First-principles data

Compound & Space group & System & Method & Remark & ²⁹Si isotropic hf coupling (Axx + Ayy + Azz)/3 [MHz] & Silicon-29 dipolar hyperfine coupling constant (A∥ − A_iso)/2 [MHz] \\
\hline
4H-silicon carbide & P6_3mc & interstitial C, 4H polytype, charge -1, spin 1/2, about Cs symmetry, nucleus: Si with 4 C at 1.78 to 1.90 Å, 1.78 Å from the atom with the most spin, the lower in isotropic coupling's size of 2 such & PBEsol on HSE06 geometries & the isotropic part lacks core polarization & 22.2 & 0.23 \\